Computed values

Task: estimate the HISS result for the (001) surface of Ag2 Sr1 Te2 (C2/c, no. 15) (10.1 Å thick film).
Answer: ionization potential (IP) 5.4 eV

Q: What does r²SCAN+rVV10 give for nickel monoaluminide (NiAl) (I4_1/amd, no. 141)?
A: The density of states within about 0.4 eV of the Fermi energy is 0.260 states/eV per atom.

Task: estimate the HSE06 result for the (11-20) surface of As1 Ba1 Ge1 (P-6m2, no. 187) (18.3 Å thick film).
Answer: calculated band gap 0.0 eV

Q: What does LDA give for Co2 Fe1 Mn8 Pt1 (Pm, no. 6) (remark: doubtful: the run may have ended in a false, metastable or unconverged electronic or spin state)?
A: The density of states within about 0.4 eV of the Fermi energy is 1.611 states/eV per atom and the maximum spin magnetic moment on a single atom is 0.001 μ_B.

Task: estimate the HSE06 result for a neutral aluminum-on-antimony antisite defect (site 4 of 6) in Al1 In6 P1 Sb6 (P1, no. 1) (simulation box of 28 atoms).
Answer: calculated largest spacing between adjacent energy levels near the Fermi level 0.387 eV and calculated E_LUMO − E_HOMO 0.000 eV

Q: What does r2SCAN give for the neutral aluminum self-interstitial in Al6 Ir1 La1 (P4/mmm, no. 123) (32-atom supercell, referenced to the pure elements)?
A: The formation enthalpy is 0.6 eV.

Task: estimate the HSE06 result for the (10-11) surface of Cl6 Mn2 Pb1 (P-31m, no. 162) (12.4 Å thick film).
Answer: magnetic moment 1.1 μ_B/atom

Task: estimate the r²SCAN+SOC result for the (100) surface of Al1 Pt5 (C2/m, no. 12) (11.5 Å thick film) (remark: doubtful: it includes the strain energy of another functional's geometry).
Answer: surface energy γ 1.7 J m⁻²

Task: estimate the LDA result for a (010) slab of Cd2 Hg1 Te3 (t_film ≈ 14 Å, surface ∥ parent {110}_cubic, outermost Te → Se).
Answer: E_vac − E_CBM 4.8 eV

Task: estimate the PBEsol result for a neutral carbon-on-gold antisite defect in Au1 C2 K1 (P4/mmm, no. 123) (simulation box of 32 atoms).
Answer: cell spin magnetic moment 1 μ_B and maximum spin magnetic moment on a single atom 0.151 μ_B

Q: What does MACE-MPA-0 (machine-learned potential) give for a neutral strontium-on-barium antisite defect in Ba2 O6 Sr1 U1 (R-3, no. 148) (30-atom supercell, referenced to the pure elements)?
A: The formation enthalpy is 0.0 eV.

Q: What does r2SCAN give for the (100) surface of CdHg4Se4Te (I-4m2) (4.4 Å film)?
A: The surface energy γ is 0.2 J m⁻².

Q: What does r²SCAN+SOC give for a neutral Hf-on-W antisite in HfTa2WSi2 (Fmm2) (36-atom cell, from the pure elements) (remark: doubtful: it includes the strain energy of another functional's geometry)?
A: The formation enthalpy is -1.0 eV.

Q: What does MS0 give for the (100) surface of LaIr2GeP (P4/nmm) (6.2 Å film)?
A: The calculated band gap is 0.0 eV.

Task: estimate the PBEsol result for the (11-20) surface of Cd1 Pb2 Se1 Te2 (P3m1, no. 156) (4.4 Å thick film).
Answer: E_vac − E_CBM 3.8 eV

Task: estimate the PBEsol result for Ce3 Co2 La1 N2 Ni2 (Fmmm, no. 69).
Answer: V/N 17 Å^3/atom